With ωB97X-D3(BJ), we obtain for the Al(CH<sub>3</sub>)<sub>3</sub> + SiH(OSiH<sub>3</sub>)<sub>3</sub> → AlH(CH<sub>3</sub>)<sub>2</sub> + Si(CH<sub>3</sub>)(OSiH<sub>3</sub>)<sub>3</sub> transition state (gas phase) (singlet path; second reactant: a molecular model of a hydride; surface modeled: silica) a Si-C distance (forming bond) of 2.08 Å and a Si-C Mayer bond order (forming bond) of 0.67.